First-principles data

When an unsupported 6-cation-layer (001) slab cleaved from ferroelectric o-ZrO2 (Pca21) (polar axis c, 1×2 cell, with 2 × (OH⁻ added on the positive face and H⁺ added on the negative face), doped with 2 Dy for Zr and 1 O vacancy per 53 Å² cell, dopants in the outermost cation layer at the polarization's positive face) is calculated with r²SCAN+rVV10 (remark: not checked against measurements; includes a lasting rearrangement of the host; sensitive to the arrangement of H), the change on doping in the vacuum-level step (polarization's positive face minus polarization's negative face) is 0.25 eV.